Formula; Symmetry; System; Method; Remark; Result
Cr1 Ni2 O8 Zn5; P4/mmm; -; r2SCAN; -; magnetic moment 0.45 Bohr magnetons per atom
Co4NiAl5; P4/mmm; -; r2SCAN; -; enthalpy of formation -0.56 eV/atom
Ag1 Ga1 O1 S1; Pc; ordered P1 structure with 50% unlike-atom pairs; PBEsol; -; volume 16.8 Å³ per atom
Cr1 Fe1 Pt2; Pmm2; -; PBEsol; "not the ground state; doubtful"; volume 13.2 Å³ per atom
Ca1 N6; Fddd; (100) in-plane biaxial strain of -2.4%; r2SCAN; doubtful; hole conductivity effective mass (directional harmonic mean) 4.454 m0
Sc4IrPt2Zn; R-3m; -; PET-OMAD-S (machine-learned potential); -; lowest ω_opt(Γ) (< 0 if imaginary) 56.95 cm⁻¹
Ga8Te5Se3; Pm; Pm order with 19% unlike pairs; rev-vdW-DF2; -; enthalpy of formation -0.39 eV/atom
Cu2CrSiSe4; Pmn21; +3.6% biaxial strain in the (100) plane; vdW-DF2; -; magnetic moment 0.50 Bohr magnetons per atom
Ag3 K2 Li1 O8 V2; P-4; (001) in-plane biaxial strain of +1%; r2SCAN; -; volume 14.6 Å³ per atom
Hf3 Si4 Ta4 Ti1; Amm2; -; BEEF-vdW; -; D(E) averaged from about 0.4 eV below to about 0.4 eV above EF 0.514 states/eV per atom
Co4 Ir1 Zr1; F-43m; uniaxial strain ∥ [001]: +1.5%, transverse dimensions constant; PBEsol; -; magnetic moment 1.00 Bohr magnetons per atom
Ag2 Ga2 Mg1 Y2; P1; Cm-ordered; PBEsol; -; "D(E) averaged from about 0.4 eV below to about 0.4 eV above EF 0.571 states/eV per atom; relative energy vs. C2/m ordering 36.10 meV per atom"
Hg2 Mn4 Se1 Te5; Cm; -; r2SCAN; -; enthalpy of formation -0.47 eV/atom
cinnabar-type HgO; -; (10-10) plane strained biaxially by +1.5%, remaining dimensions unchanged; r2SCAN+D3(BJ); -; average electron effective mass 1.93 m0
C1 Se2; P4_2/mnm; at a pressure of 4 GPa, P41212 starting geometry; HSE06; doubtful: it includes the strain energy of another functional's geometry; ΔH relative to P42/mnm -0.84 meV per atom
Cl6 K2 Ru1; P-3m1; -; PBEsol; -; "D(E) averaged from about 0.2 eV below to about 0.2 eV above EF 0.550 states/eV per atom; spin polarization near the Fermi level -99.36 %"